{"compound": "HfZr3Re8", "space_group": "P3m1", "method": "PET-MAD-S 1.6 (machine-learned potential)", "G_Hill [GPa]": 29.99, "VRH-averaged elastic modulus E [GPa]": 84.41, "highest Γ-point phonon frequency of the simulation cell [cm-1]": 217.9, "mixing enthalpy with respect to P63/mmc HfRe2 and P63/mmc ZrRe2 [meV atom⁻¹]": 1.875, "VRH Poisson's ratio": 0.408, "longitudinal wave speed cL in a polycrystal [km/s]": 3.526}
{"compound": "CaLaCo4As4", "space_group": "P4/mmm", "method": "PET-OMat-S (machine-learned potential)", "G_Hill [GPa]": 43.09, "VRH-averaged elastic modulus E [GPa]": 110.8, "c11 [GPa]": 177.8, "c12 [GPa]": 43.90, "c13 [GPa]": 68.31, "c33 [GPa]": 89.91}
{"compound": "ZnCd2S2Te", "space_group": "P3m1, no. 156", "method": "Stillinger-Weber (force field)", "G_Hill [GPa]": 32.75, "VRH-averaged elastic modulus E [GPa]": 84.71, "c11 [GPa]": 120.9, "c12 [GPa]": 51.20, "c13 [GPa]": 40.37, "c33 [GPa]": 110.6}
{"compound": "Cs3H2F", "space_group": "I4/mmm", "method": "PET-MAD-S 1.6 (machine-learned potential)", "G_Hill [GPa]": 8.49, "VRH-averaged elastic modulus E [GPa]": 20.74, "c11 [GPa]": 24.34, "c12 [GPa]": 10.49, "c13 [GPa]": 2.06, "c33 [GPa]": 33.63}